DFT results

| formula | symmetry | case | method | result |
|---|---|---|---|---|
| NaLi2ErO3 | P21/c, No. 14 | - | DFT (r2SCAN) | density 5.51 g/cm³; energy above competing phases 15 meV/atom |
| Rb3As9P2 | Pbcn | - | r2SCAN+rVV10 | bulk modulus 13 GPa |
| BaCa2SbN | P63/mmc, No. 194 | - | DFT (r2SCAN) | shear modulus 36 GPa; Young's modulus 87 GPa |
| Hf3SnO8 | P2 | - | DFT (r2SCAN) | volume 12.2 Å³ per atom |
| MgFeP2O7 | P-1 | - | r2SCAN+U | net moment 0.00 μB per atom |
| MgGa2GeN4 | Pmn21, No. 31 | - | DFT (r2SCAN) | net moment 0.00 μB per atom |
| Zr8S | P63/mcm, No. 193 | - | r2SCAN, for the best-conducting or the mean polarisation | energy of the lowest plasmon for the best-conducting or the mean polarisation 17.05 eV |
| K2BiIrO6 | Fm-3m, No. 225 | - | DFT (r2SCAN) | largest atomic moment 0.78 μB; magnetisation 0.16 T; size of the spin polarisation at Fermi level 93 %; lead of parallel spins over the best other order 31 meV per magnetic atom |
| LiIn3AlAs3Se2 | Imm2, No. 44 | bands: hse06, direction: fastest, kelvin: 300, field: 100, length: 50 | ensemble Monte Carlo (on r2SCAN's valleys corrected by HSE06) | maximum drift velocity of electrons 2.12 10⁷ cm/s; field at which electrons reach 90% of their maximum velocity 11 kV/cm; field at the electrons' peak velocity 16 kV/cm; fall of the electrons' velocity between the field of its maximum and twice that field 30 %; drift velocity of electrons at 100 kV/cm 0.79 10⁷ cm/s; mean energy of electrons at 100 kV/cm 0.921 eV |
| 2H-SiC | - | - | DD-RSH-CAM | computed excess of the least direct gap over the band gap by DD-RSH-CAM 1.85 eV |
| Li15Mg9Pd11AgSn12 | P3m1, No. 156 | - | DFT (PBEsol) | net moment 0.00 μB per atom |
| (1 0 1) Ca2MgZn4ON4 surface | P21/m, No. 11 | - | DFT (r2SCAN) | surface energy 0.94 J/m² |